DFT results

Q: What does r2SCAN+rVV10 shifted to the HSE06 gap give for Ge$_{4}$TeSe$_{3}$ [Pmn2$_{1}$]?
A: The refractive index along the a axis at 589 nm is 5.35, the b-axis refractive index at 589 nm is 4.44 and the n$_{c}$(589 nm) is 5.54.

Q: What does r2SCAN+rVV10 shifted to the HSE06 gap give for KCaZnBr5 [C2/c]?
A: The 589 nm index of refraction with vibration direction approximately normal to (100) is 1.76, the b-axis refractive index at 589 nm is 1.78 and the principal refractive index at 589 nm (axis inclined 8° to c) is 1.79.

Q: What does r2SCAN+rVV10 shifted to the HSE06 gap give for Ga$_{2}$ZnTe$_{2}$Se$_{2}$ [P1]?
A: The n(589 nm) at 41° from the b axis is 3.11, the refractive index at 589 nm for light polarized at 3° to a is 3.12 and the principal refractive index at 589 nm (axis inclined 29° to c) is 3.35.

Task: estimate the r2SCAN shifted to the HSE06 gap result for CaFe2O4-type In$_{2}$SrO$_{4}$.
Answer: refractive index along the a axis at 589 nm 2.01, b-axis refractive index at 589 nm 2.04 and n$_{c}$(589 nm) 2.01

Q: What does r2SCAN shifted to the HSE06 gap give for ZrLa$_{2}$S$_{5}$ [Pnma]?
A: The refractive index along the a axis at 589 nm is 3.02, the b-axis refractive index at 589 nm is 3.21 and the n$_{c}$(589 nm) is 3.02.

Q: What does r2SCAN+rVV10 shifted to the HSE06 gap give for MoTeSe [P6$_{3}$mc]?
A: The n$_{o}$(589 nm) is 5.26 and the n$_{c}$(589 nm) is 3.94.

Task: estimate the r2SCAN shifted to the HSE06 gap result for tetragonal YOCl [P4/nmm].
Answer: n$_{o}$(589 nm) 2.01 and n$_{c}$(589 nm) 1.97

Task: estimate the r2SCAN+rVV10 shifted to the HSE06 gap result for CdMgBaCl$_{6}$ [P$\bar{3}$1c].
Answer: n$_{o}$(589 nm) 1.74 and n$_{c}$(589 nm) 1.73

Task: estimate the r2SCAN shifted to the HSE06 gap result for PtNaRbP$_{2}$ [Cmcm].
Answer: refractive index along the a axis at 589 nm 3.15, b-axis refractive index at 589 nm 4.32 and n$_{c}$(589 nm) 3.92

Q: What does r2SCAN shifted to the HSE06 gap give for YLi$_{2}$AsO [P4/mmm]?
A: The n$_{o}$(589 nm) is 2.74 and the n$_{c}$(589 nm) is 2.68.

Q: What does r2SCAN+rVV10 shifted to the HSE06 gap give for HgKRbCl$_{4}$ [P2$_{1}$/m]?
A: The b-axis refractive index at 589 nm is 1.71, the refractive index at 589 nm for light polarized at 13° to a is 1.74 and the principal refractive index at 589 nm (axis inclined 31° to c) is 1.74.

Q: What does r2SCAN+rVV10 shifted to the HSE06 gap give for C$_{14}$H$_{16}$CdN$_{2}$O$_{6}$S [C2/c]?
A: The refractive index along c* at a wavelength of 589 nm is 1.61, the b-axis refractive index at 589 nm is 1.98 and the refractive index along the a axis at 589 nm is 2.14.

Q: What does r2SCAN shifted to the HSE06 gap give for Ga$_{2}$CaSiN$_{4}$ [I$\bar{4}$2m]?
A: The n$_{o}$(589 nm) is 2.30 and the n$_{c}$(589 nm) is 2.26.

Task: estimate the r2SCAN shifted to the HSE06 gap + SOC result for PaLi$_{3}$O$_{4}$ [I4/mmm].
Answer: n$_{o}$(589 nm) 1.89 and n$_{c}$(589 nm) 1.97

Task: estimate the r2SCAN shifted to the HSE06 gap result for UTl$_{2}$Li$_{2}$S$_{4}$ [C2/m].
Answer: refractive index at 589 nm for light polarized at 30° to a 2.43, principal refractive index at 589 nm (axis inclined 50° to c) 2.58 and b-axis refractive index at 589 nm 2.65

Q: What does r2SCAN+rVV10 shifted to the HSE06 gap give for AlAuSe$_{2}$ [Ibam]?
A: The refractive index along the a axis at 589 nm is 2.91, the b-axis refractive index at 589 nm is 2.67 and the n$_{c}$(589 nm) is 3.10.

Q: What does r2SCAN+U shifted to the HSE06 gap give for RbVP2O7 [P21/c]?
A: The refractive index at 589 nm for light polarized at 11° to a is 1.64, the b-axis refractive index at 589 nm is 1.68 and the principal refractive index at 589 nm (axis inclined 27° to c) is 1.69.

Task: estimate the r2SCAN shifted to the HSE06 gap + SOC result for CaBi$_{2}$O$_{9}$P$_{2}$ [Pnma].
Answer: refractive index along the a axis at 589 nm 2.06, b-axis refractive index at 589 nm 2.05 and n$_{c}$(589 nm) 1.95

Q: What does r2SCAN+rVV10 shifted to the HSE06 gap give for RaGa2Br8 [C2/m]?
A: The b-axis refractive index at 589 nm is 1.87, the refractive index at 589 nm for light polarized at 51° to a is 1.88 and the principal refractive index at 589 nm (axis inclined 32° to c) is 1.90.

Task: estimate the r2SCAN shifted to the HSE06 gap result for GaZn$_{2}$AgO$_{4}$ [I$\bar{4}$2m].
Answer: n$_{o}$(589 nm) 2.36 and n$_{c}$(589 nm) 2.23

Task: estimate the r2SCAN+U shifted to the HSE06 gap result for Cr$_{3}$AlLi$_{4}$O$_{8}$ [P2/m].
Answer: refractive index along c* at a wavelength of 589 nm 1.88, refractive index along the a axis at 589 nm 2.01 and b-axis refractive index at 589 nm 2.01

Q: What does r2SCAN+rVV10 shifted to the HSE06 gap give for AlLiCs$_{2}$P$_{2}$ [Ibam]?
A: The refractive index along the a axis at 589 nm is 2.70, the b-axis refractive index at 589 nm is 2.65 and the n$_{c}$(589 nm) is 2.79.

Q: What does r2SCAN shifted to the HSE06 gap give for NbSn$_{6}$OF$_{15}$ [Cc]?
A: The b-axis refractive index at 589 nm is 1.76, the refractive index at 589 nm for light polarized at 23° to a is 1.78 and the principal refractive index at 589 nm (axis inclined 24° to c) is 1.87.

Q: What does r2SCAN+rVV10 shifted to the HSE06 gap give for C$_{14}$H$_{8}$N$_{6}$O$_{2}$ [P2$_{1}$/c]?
A: The refractive index at 589 nm for light polarized at 17° to a is 2.04, the b-axis refractive index at 589 nm is 2.20 and the principal refractive index at 589 nm (axis inclined 27° to c) is 2.23.